Calculated properties

Ta-Be-Co compound Ta2BeCo3 (#166), at the lattice parameters of Ta2BeNb3 | DFT-r2SCAN | lowest optical phonon at the zone centre (negative if imaginary) 53.06 cm⁻¹
beta-Ga2Se3 | DFT-PBEsol | energy of formation -0.56 eV/atom; vs experiment: Ga2Se3 (cubic, F-43m): formation enthalpy -408.8 kJ/mol, or -0.8474 eV/atom (298 K)
W2S3Se (P3m1) | HSE06+D3(BJ) | computed smallest direct gap 1.859 eV
Mg-Ga compound Mg5Ga (#155) | DFT-HSE06 | density of states within about 0.2 eV of the Fermi level 0.332 states/eV per atom
MgCd2SSe2 (#36) | vdW-DF2 | mean electron mass 0.12 m_e
CuInSiSe4 (#82) | AM05 | mean electron mass 0.16 m_e
rubidium thallium gallium selenide Rb2TlGaSe6 (#8) | DFT (LDA) | energy of formation -0.50 eV/atom
Ca-Cu-Zn compound CaCu2Zn3 (#191) | DFT-PBEsol | phonon-limited resistivity at 300 K 8.9 μΩ cm